DFT results

MgBeZn₂S₄ (magnesium beryllium zinc sulfide) [R3m, #160], under uniaxial strain of +2.4% in the [1-100] direction by PET-MAD-S 1.6 (machine-learned potential) → volume 19.2 Å³ per atom
CoPtGeSi [Pmn21] by LAK (remark: doubtful: it includes the strain energy of another functional's geometry) → formation energy -0.28 eV per atom
elpasolite Cs2LiLaCl6 [Fm-3m], on the lattice of Cs2LiYCl6 by HSE06@PBE (remark: doubtful) → calculated band gap 8.37 eV
orthorhombic barium titanium oxide, under uniaxial strain of +3% in the [010] direction by GW (G₀W₀@PBE) → calculated smallest direct gap 4.543 eV; vs measured: unstrained BaTiO3 (tetragonal, P4mm): smallest direct gap = 3.05 eV (single crystal, 298 K, from k^2 extrapolation, optical absorption edge)
ordered InAs₀.₅P₀.₅ [P-4m2, #115], biaxially strained by -2.4% in the (001) plane by r2SCAN → volume 26.5 Å³ per atom
Ru-Ni-Al compound RuNiAl₄ [R-3m, #166] by PBEsol → volume 15.7 Å³ per atom
GeSnS2Se2, sheet, -2.4% biaxial strain in its plane by PBEsol → energy relative to the unstrained cell 14.56 meV/atom, mean in-plane stress, positive in tension -2.638 N/m
YSc₂GaN₄ (yttrium scandium gallium nitride) [P4/mmm, #123] by PET-MAD-S 1.6 (machine-learned potential) → volume 11.9 Å³ per atom
BaSrZr2O6 [Amm2], +0.5% uniaxial strain along [001] by PBEsol → volume 14.4 Å³ per atom
Ac-Zn-Sn compound Ac₂ZnSn [Fm-3m, #225] by r2SCAN → lowest optical phonon at the zone centre (negative if imaginary) 80.92 cm⁻¹
In₂AlAs₃ (indium aluminum arsenide) [P3m1, #156] by r2SCAN → lowest optical phonon at the zone centre (negative if imaginary) 41.98 cm⁻¹
Zn₂HfSnN₄ (zinc hafnium tin nitride) [Pc, #7], under uniaxial strain of +1.5% in the [010] direction by PBEsol (remark: doubtful: it includes the strain energy of another functional's geometry) → energy relative to the unstrained cell 3.867 meV/atom
O₆PbSnSrTi [I-4, #82], biaxially strained by +1.5% in the (100) plane by PET-OMat-S (machine-learned potential) → energy relative to the unstrained cell 4.826 meV/atom, mean in-plane stress, positive in tension 3.750 GPa
Ti-In-Ga-Sn compound Ti₁₂In₂GaSn [P-6m2, #187] by PBEsol → calculated band gap 0.00 eV
gallium germanium telluride, free-standing 2D crystal by HSE06+D3(BJ) → calculated band gap 1.37 eV
rhombohedral perovskite caesium germanium bromide by GW (G₀W₀@PBE) → calculated smallest direct gap 1.219 eV
tetragonal stannous oxide by LDA → density of states within about 0.2 eV of the Fermi level 0.050 states/eV per atom, shear modulus (Hill average) 28.64 GPa, Young's modulus (Hill average) 70.71 GPa, elastic constant C11 101.2 GPa, elastic constant C12 84.90 GPa
MnP-type FeAs [Pnma] by LDA (remark: doubtful: the average over energy may be far from the value at the Fermi level itself, and can even change the other way) → density of states within about 0.4 eV of the Fermi level 0.783 states/eV per atom
SnSiGe2 [P-4m2] by r2SCAN → Poisson's ratio (Hill average) 0.217, Vickers hardness (empirical estimate) 7.099 GPa, longitudinal speed of sound in a polycrystal 5.155 km/s, transverse speed of sound in a polycrystal 3.097 km/s, elastic Debye temperature 350.0 K
ordered W₀.₅Mo₀.₅O₃ [Pm, #6], biaxially strained by -1% in the (001) plane by PBE0@PBE → calculated band gap 3.45 eV
ordered AlP₀.₅As₀.₅ [R3m, #160] by PET-MAD-S 1.6 (machine-learned potential) → shear modulus (Hill average) 43.15 GPa, Young's modulus (Hill average) 108.1 GPa, elastic constant C11 138.7 GPa, elastic constant C12 44.21 GPa, elastic constant C13 35.17 GPa, elastic constant C33 149.3 GPa
BInN₂ [P3m1, #156] by PBEsol → lowest optical phonon at the zone centre (negative if imaginary) 175.8 cm⁻¹
PbCdSe₂ (lead cadmium selenide) [R-3m, #166] by PBE → lattice constant a 4.229 Å, lattice constant c 20.66 Å, density 7.435 g/cm³, mean distance to the nearest neighbour 2.941 Å
HfWSn₂O₈ (hafnium tungsten tin oxide) [Pmmm, #47] by SCAN (remark: doubtful: it includes the strain energy of another functional's geometry) → formation energy -2.32 eV per atom
ordered Si₂.₅Ge₀.₅P₄ [Pm, #6] by PET-OMAD-S (machine-learned potential) → volume 20.4 Å³ per atom
GeBi2Sb2Se7 [P3m1], -0.5% biaxial strain in the (0001) plane by LDA → volume 25.3 Å³ per atom
Ge₂SbScSe₅ [P3m1, #156] by r2SCANh → calculated band gap 1.16 eV
Ni-Al compound NiAl₂ [P-3m1, #164], +1.5% biaxial strain parallel to (0001), zero out-of-plane strain by r2SCAN → density of states within about 0.2 eV of the Fermi level 0.401 states/eV per atom, energy relative to the unstrained cell 5.423 meV/atom, mean in-plane stress, positive in tension 4.221 GPa
ordered Hf₀.₂₅Ti₀.₇₅Se₂ [P-43m, #215] by PET-OMAD-S (machine-learned potential) (remark: without LO-TO splitting) → highest zone-center phonon 246 cm⁻¹
Fe-Co compound FeCo₉ [Amm2, #38], under uniaxial strain of -3% in the [010] direction, other dimensions fixed by PBE → density of states within about 0.2 eV of the Fermi level 0.922 states/eV per atom, spin polarisation near the Fermi level -62.26 %, largest spin moment on one atom 2.441 μB, energy relative to the unstrained cell 11.88 meV/atom, uniaxial stress, positive in tension -12.14 GPa
scandium niobate [P2₁, #4] by PBEsol → density 5.192 g/cm³, mean distance to the nearest neighbour 2.000 Å, lattice constant a 5.005 Å, lattice constant b 5.046 Å, lattice constant c 5.193 Å, β of the conventional cell 100.1 °
Ge3Si3N8 [R3], +4.5% shear strain between [0001] and [11-20] by PBEsol → electron effective mass 0.36 electron masses